First-principles data

MgTi5 (space group P-6m2), at p = 5 GPa
functional: PET-OMAD-S (machine-learned potential)
lowest optical phonon at the zone centre (negative if imaginary): 53.97 cm⁻¹

Pb7S2Se2Te3 (space group C2/m)
functional: GGA-PBEsol
lowest optical phonon at the zone centre (negative if imaginary): 15.76 cm⁻¹

scheelite-type YAsO4 (space group I41/a)
functional: MACE-MPA-0 (machine-learned potential)
lowest optical phonon at the zone centre (negative if imaginary): 138.1 cm⁻¹

Na2CsNbO4 (space group I-42m)
functional: vdW-DF3-opt2
lowest optical phonon at the zone centre (negative if imaginary): 91.85 cm⁻¹

GaAl3As4 (space group R3m)
functional: GGA-PBEsol
lowest optical phonon at the zone centre (negative if imaginary): 52.42 cm⁻¹
mean lattice thermal conductivity at 300 K: 37.48 W/(m K)
lattice thermal conductivity across the c axis at 300 K: 41.96 W/(m K)
mean lattice thermal conductivity at 300 K with a single isotope of each element: 37.74 W/(m K)

Cs2SnP2 (space group Ibam)
functional: r²SCAN
lowest optical phonon at the zone centre (negative if imaginary): 37.27 cm⁻¹
mean electronic relative permittivity: 5.258
long-wavelength refractive index (mean over directions): 2.293

hcp elemental silver (space group P6_3/mmc), [11-20], [0001] shear strain component = +2.25%
functional: EAM (force field)
lowest optical phonon at the zone centre (negative if imaginary): 77.43 cm⁻¹

K2GaH5 (space group P4/mmm), on the lattice of K2AlH5
functional: DFT-LDA
lowest optical phonon at the zone centre (negative if imaginary): 93.17 cm⁻¹

Ba2SrO3 (space group Cmcm), at p = 6 GPa
functional: GGA-PBEsol
lowest optical phonon at the zone centre (negative if imaginary): 97.84 cm⁻¹
mean electronic relative permittivity: 4.620
long-wavelength refractive index (mean over directions): 2.150

half-Heusler ZrRhBi, biaxially strained by +2% in the (001) plane
functional: GGA-PBEsol
lowest optical phonon at the zone centre (negative if imaginary): 148.6 cm⁻¹

ScPt2In (space group P4/mmm)
functional: PET-MAD-S 1.6 (machine-learned potential)
lowest optical phonon at the zone centre (negative if imaginary): 78.31 cm⁻¹

Cd3HgTl4Cl4 (space group I-42m), (001)-plane biaxial strain: +2.4%, cell clamped out of plane
functional: PET-OMat-S (machine-learned potential)
lowest optical phonon at the zone centre (negative if imaginary): -70.03 cm⁻¹